Calculated properties

compound & method & remark & D_0 [eV] \\
\hline
dissociation of CoBr(CO)2 into Co(CO)2 and Br in the gas phase & B2GP-PLYP-D3(BJ)//ωB97X-D3(BJ) & not checked against measurements; the double hybrid and the other functionals disagree; spin-contaminated & 2.47 \\
gas-phase dissociation AsCl2(SMe) → AsCl2 + SMe & B2GP-PLYP-D3(BJ)//ωB97X-D3(BJ) & not checked against measurements & 2.48 \\
InH2(NH3)(g) dissociating to InH2(g) and NH3(g) & ωB97M-V//ωB97X-D3(BJ) & not checked against measurements & 0.58 \\
the gas-phase dissociation IF7 → IF6 + F & PBE0-D3(BJ)//ωB97X-D3(BJ) & not checked against measurements & 1.24 \\
dissociation of MoCl2Br3 into MoClBr3 and Cl in the gas phase & ωB97M-V//ωB97X-D3(BJ) & not checked against measurements & 1.66 \\
the gas-phase dissociation Rh(SiH3)(CO)2 → Rh(SiH3)(CO) + CO & B2GP-PLYP-D3(BJ)//ωB97X-D3(BJ) & not checked against measurements & 1.59 \\
gas-phase dissociation Te(SiMe3)2 → Te(SiMe3) + SiMe3 & B2GP-PLYP-D3(BJ)//ωB97X-D3(BJ) & not checked against measurements & 2.99 \\
dissociation of InClI2 into InI2 and Cl in the gas phase & r2SCAN-D4//ωB97X-D3(BJ) & not checked against measurements & 3.55 \\
the gas-phase dissociation PtOF2 → PtF2 + O & r2SCAN-D4//ωB97X-D3(BJ) & not checked against measurements & 2.88 \\
dissociation of TeH(SH) into Te(SH) and H in the gas phase & B2GP-PLYP-D3(BJ)//ωB97X-D3(BJ) & not checked against measurements & 2.47 \\
the gas-phase dissociation GeHI3 → GeI3 + H & CCSD(T)//ωB97X-D3(BJ) & not checked against measurements & 3.01 \\
gas-phase dissociation GeHMeCl → GeHCl + CH3 & ωB97M-V//ωB97X-D3(BJ) & not checked against measurements & 1.72 \\